We ran r²SCAN+U on La2CoGaO6 (R-3) (temperature: 300) and found that its r2SCAN+U Boltzmann-transport lattice thermal conductivity κ_l along the highest-κ direction at 300 K is 4.04 W m-1 K-1, its r2SCAN+U BTE phonon thermal conductivity κ_ph in the direction of poorest heat conduction at 300 K is 2.99 W m-1 K-1, its κ_lat anisotropy ratio (max/min) at 300 K from BTE calculations using r2SCAN with a Hubbard U correction is 1.35, its directionally averaged isotopically pure lattice thermal conductivity κ_lat at 300 K from the Boltzmann transport equation with r²SCAN+U is 3.34 W m-1 K-1, its mean relative phonon linewidth at 300 K (r2SCAN+U) is 2.9 % and its off-diagonal share of the phonon thermal conductivity at 300 K in an r2SCAN+U BTE calculation is 13 %.
When BaCo2O4 (P21/m) (temperature: 300) is calculated with r²SCAN+U, the r2SCAN+U Boltzmann-transport lattice thermal conductivity κ_l along the highest-κ direction at 300 K is 34.88 W m-1 K-1, the smallest eigenvalue of the κ_lat tensor (r2SCAN+U, T = 300 K) is 10.49 W m-1 K-1, the ratio of the largest to the smallest principal lattice thermal conductivity at 300 K in r2SCAN with a Hubbard U correction is 3.3, the directionally averaged isotopically pure lattice thermal conductivity κ_lat at 300 K from the Boltzmann transport equation with r²SCAN+U is 26.78 W m-1 K-1, the mean relative phonon linewidth at 300 K (r2SCAN+U) is 0.7 % and the four-phonon contribution to the total scattering rate of heat-carrying phonons at 300 K (BTE, r2SCAN+U) is 3 %.
We ran r²SCAN+U on double perovskite Ba2MgMoO6 (temperature: 300) and found that its r2SCAN+U Boltzmann-transport lattice thermal conductivity κ_l along the highest-κ direction at 300 K is 7.10 W m-1 K-1, its directionally averaged isotopically pure lattice thermal conductivity κ_lat at 300 K from the Boltzmann transport equation with r²SCAN+U is 7.17 W m-1 K-1, its four-phonon contribution to the total scattering rate of heat-carrying phonons at 300 K (BTE, r2SCAN+U) is 6 % and its thermal-conductivity-weighted median phonon mean free path Λ_50 at 300 K (Boltzmann transport, r2SCAN with Hubbard U) is 46.9 nm.
When InAlMoO6 (P321) (temperature: 300) is calculated with r²SCAN+U, the r2SCAN+U Boltzmann-transport lattice thermal conductivity κ_l along the highest-κ direction at 300 K is 4.65 W m-1 K-1, the directionally averaged isotopically pure lattice thermal conductivity κ_lat at 300 K from the Boltzmann transport equation with r²SCAN+U is 4.42 W m-1 K-1, the four-phonon contribution to the total scattering rate of heat-carrying phonons at 300 K (BTE, r2SCAN+U) is 4 % and the thermal-conductivity-weighted median phonon mean free path Λ_50 at 300 K (Boltzmann transport, r2SCAN with Hubbard U) is 59.5 nm.